Formula & Symmetry & Case & Theory & Remark & Specific surface energy [J m⁻²] & expt. \\
\hline
(001)-oriented Al$_2$SiO$_5$ surface & Cmcm, No. 63 & 9.1 Å thick film & DFT (PBEsol) & - & 1.32 & - \\
(010)-oriented Pb$_6$SSe$_2$Te$_3$ surface & C2/m, No. 12 & 6.6 Å thick film & DFT (PBE) & doubtful: it includes the strain energy of another functional's geometry & 0.42 & - \\
(100)-oriented Zr$_2$CN surface & P4/nmm, No. 129 & 4.9 Å thick film & SevenNet-0 (machine-learned potential) & - & 2.73 & - \\
(100)-oriented Si$_2$C surface & Imm2, No. 44 & 4.8 Å thick film & non-SCC DFTB (tight binding) & - & 1.72 & - \\
(0001)-oriented β-Si$_3$N$_4$ surface & - & 5.8 Å thick film & PBE+D3 & doubtful: it includes the strain energy of another functional's geometry & 2.85 & Si3N4 (phase not stated): mean surface energy 1.8 J/m² (powder, clean, not oxidised) \\
(110)-oriented AgNiAl surface & I4mm, No. 107 & 4.2 Å thick film & r2SCAN meta-GGA & doubtful: it includes the strain energy of another functional's geometry & 1.39 & - \\
(110)-oriented Ni$_2$Cu$_3$ surface & I4/mmm, No. 139 & 7.0 Å thick film & SevenNet-l3i5 (machine-learned potential) & - & 1.74 & - \\
(11$\bar{2}$0)-oriented Al$_5$PAs$_4$ surface & R3m, No. 160 & 6.0 Å thick film & DFT (PBE) & - & 0.78 & - \\
B20 NiSi & P213 & (001) surface, 11.3 Å film & PW91 & doubtful: it includes the strain energy of another functional's geometry & 0.91 & - \\
(010)-oriented Na$_3$Ag$_2$Cl$_5$ surface & Immm, No. 71 & 11.0 Å thick film & PBE+D3(BJ) & doubtful: it includes the strain energy of another functional's geometry & 0.32 & - \\
CoCu2 & I4/mmm & (110) surface, 5.2 Å film & DFT (PBEsol) & - & 2.19 & - \\
(110)-oriented TiVCN surface & P4/mmm, No. 123 & 6.2 Å thick film & PET-MAD-S 1.6 (machine-learned potential) & - & 1.41 & - \\
(11$\bar{2}$0)-oriented NbMoN$_2$ surface & P$\bar{6}$m2, No. 187 & 5.8 Å thick film & DFT (PBEsol) & - & 2.55 & - \\
(010)-oriented TiNbGe$_2$ surface & Cmmm, No. 65 & 7.0 Å thick film & r2SCAN meta-GGA & doubtful: it includes the strain energy of another functional's geometry & 1.11 & - \\
(110)-oriented half-Heusler YNiBi surface & - & 9.0 Å thick film & MACE-MPA-0+D3(BJ) (machine-learned potential) & - & 1.44 & - \\
(001)-oriented TaW$_2$ surface & Fmmm, No. 69 & 13.5 Å thick film & rev-vdW-DF2 & doubtful: it includes the strain energy of another functional's geometry & 3.48 & - \\